Computed values

With GGA-PBEsol, we obtain for V2TaN (C2/m) a formation energy of -0.81 eV per atom.
Calculations on a nanosheet of Mo2Nb2S3Se5 (Cm) (1 layer thick) with SevenNet-l3i5 (machine-learned potential) (remark: doubtful: it includes the strain energy of another functional's geometry) yield a formation energy of -0.83 eV per atom.
With r2SCAN meta-GGA, we obtain for Ga6In5AlO18 (P1) a formation energy of -1.95 eV per atom.
With HSE06 hybrid DFT, we obtain for NiY2N2 (I4/mmm) (remark: doubtful: it includes the strain energy of another functional's geometry) a formation energy of -1.43 eV per atom.
Calculations on Ta2NiSe6 (C2/m) with BEEF-vdW (remark: doubtful: it includes the strain energy of another functional's geometry) yield a formation energy of -0.61 eV per atom.
With HSE06 hybrid DFT, we obtain for CuAuK4P2 (C2/m) a formation energy of -0.46 eV per atom.
With optPBE-vdW, we obtain for AgCu2Co7 (Amm2) (remark: doubtful: it includes the strain energy of another functional's geometry) a formation energy of 0.17 eV per atom.
Calculations on Bi2Rh2Sr (P2_1/m) with GGA-PBEsol yield a formation energy of -0.41 eV per atom.
Calculations on Cu2SiTe3 (Cc) with HSE06 hybrid DFT (remark: doubtful: it includes the strain energy of another functional's geometry) yield a formation energy of -0.19 eV per atom.
With DFT-LDA, we obtain for In2Ir2Sr (I4/mmm) (remark: doubtful: it includes the strain energy of another functional's geometry) a formation energy of -0.25 eV per atom.
Calculations on Zr3SnO8 (P-43m) with WC (remark: doubtful: it includes the strain energy of another functional's geometry) yield a formation energy of -3.02 eV per atom.
Calculations on Zr2HfSe4 (P1) with r2SCAN meta-GGA yield a formation energy of -1.48 eV per atom.
Measurements on TaCs2Cl6 (Fm-3m) find a formation enthalpy of -1711 kJ/mol, or -1.97 eV/atom (single crystal, 298 K). With vdW-DF-C09, we obtain for TaCs2Cl6 (P-3m1) a formation energy of -2.01 eV per atom.
Calculations on ZnHg3Cd4S8 (Pm) with GGA-PBEsol yield a formation energy of -0.49 eV per atom.
Calculations on Mg2C (P-3m1) with r2SCAN meta-GGA yield a formation energy of 0.54 eV per atom.
Calculations on wolframite-type TaGaO4 with mBEEF (remark: doubtful: it includes the strain energy of another functional's geometry) yield a formation energy of -2.64 eV per atom.